| crystal | space group | case | functional | remark | specific surface energy [J/m²] | observed |
|---|---|---|---|---|---|---|
| ordered Sn0.5Si0.5O2(010) surface | Cmmm, orthorhombic | 6.5 Å film | PW91 | doubtful: it includes the strain energy of another functional's geometry | 0.89 | - |
| Zr | Fm-3m | (001) surface, 11.2 Å film | LDA | doubtful: it includes the strain energy of another functional's geometry | 1.64 | Zr (α (hcp), P63/mmc): mean surface energy = 1.9 J/m² |